ZrO2(-111) (monoclinic, hydroxylated, bridging OH at 4.5 nm⁻²), surface Zr atom (bonded to 6 O, and to N of the adsorbate; 1.6 Å below the adsorbate-free surface's top heavy atom) beside intact adsorbed NH3, adsorption density 0.75 nm⁻² by r2SCAN ΔSCF on r2SCAN+rVV10 geometries (remark: its lab check passed, but had no case like this; a bond of the surface opens; less sure for a transition metal in a compound) => zirconium 3d5/2 core-electron binding energy shift (ΔCEBE) from the same level in the substrate -0.32 eV, initial-state part of BE(Zr 3d5/2) − BE(substrate Zr 3d5/2) -0.46 eV, final-state contribution to the Zr 3d5/2 core-level shift relative to the substrate peak 0.14 eV